Calculated properties

Formula & Space group & Case & Method & Remark & Result \\
\hline
Fe5Co3B8 & Pmm2 & - & vdW-DF-C09 & - & near-Fermi-level density of states (DOS, window half-width ≈ 0.4 eV) 0.718 states/eV per atom; degree of spin polarisation around EF -30.81 %; maximum local spin moment 1.221 μB \\
Nb4TaSr2O9 & P4/mmm & - & BEEF-vdW & - & near-Fermi-level density of states (DOS, window half-width ≈ 0.4 eV) 0.213 states/eV per atom \\
TaNaOCl4 & - & 2D sheet & LDA & - & EA 5.28 eV \\
Hf3Se & Cmcm & Nb replacing Hf (Nb_Hf) (15-fold site), 1 in 18 & HSE06 & doubtful: the cell isn't fully relaxed & near-Fermi-level density of states (DOS, window half-width ≈ 0.4 eV) 0.495 states/eV per atom \\
InAgMg2Se4 & I-42m & Au replacing Mg (Au_Mg), 25% Au & r²SCAN & - & a-axis length 6.094 angstrom; lattice constant c 11.65 angstrom; mean dopant-site bond length (CN = 4) 2.588 angstrom; change in cell volume per atom -0.436 % \\
NiAs-type cobalt(II) sulfide(10-10) slab & P6_3/mmc & 11.4 Å film & r2SCAN+rVV10 & - & E_surf 0.97 J m⁻² \\
NbPtSi & Pnma & (010) surface, 3.8 Å film & BEEF-vdW & - & workfunction 4.68 eV \\
Y4As3Sb & Cmmm & Te substituting for Sb, 1 in 4 & r²SCAN & - & near-Fermi-level density of states (DOS, window half-width ≈ 0.4 eV) 0.117 states/eV per atom \\
NbCrN & P4/nmm & neutral N interstitial, 24-atom cell & PBEsol & - & near-Fermi-level density of states (DOS, window half-width ≈ 0.4 eV) 0.449 states/eV per atom \\
La2Pt4SnSi3 & P-4m2 & neutral Pt-on-La antisite, 30-atom cell, from the pure elements & PET-MAD-S 1.6 (machine-learned potential) & - & defect formation enthalpy ΔHf 4.73 eV \\
Zn2ZrHf5O2 & Amm2 & - & AM05 & - & near-Fermi-level density of states (DOS, window half-width ≈ 0.4 eV) 0.639 states/eV per atom \\
La2Rh3AuGa4 & P-4m2 & neutral H interstitial, 30-atom cell & PBEsol & - & near-Fermi-level density of states (DOS, window half-width ≈ 0.4 eV) 0.678 states/eV per atom \\
GeSi5 & C222 & - & GFN1-xTB (tight binding) & - & calculated largest eigenvalue gap in the neighborhood of the Fermi level 0.262 eV; calculated E_LUMO − E_HOMO 0.262 eV \\
tetragonal lead titanate & - & Fe replacing Pb (Fe_Pb), 1 in 8 & DD-r2SCANH & doubtful: the run may have ended in a false, metastable or unconverged electronic or spin state & calculated largest eigenvalue gap in the neighborhood of the Fermi level 2.931 eV; calculated E_LUMO − E_HOMO 2.931 eV; total magnetic moment per cell 2 μB; maximum local spin moment 1.971 μB \\
AgBaSb & - & slab model of the (100) surface, about 7 Å thick (on the ordered crystal's own axes) & HSE06 & - & workfunction 3.34 eV \\
AlInCu & Ima2 & Zn replacing Al (Zn_Al), 25% Zn & r²SCAN & - & near-Fermi-level density of states (DOS, window half-width ≈ 0.4 eV) 0.308 states/eV per atom \\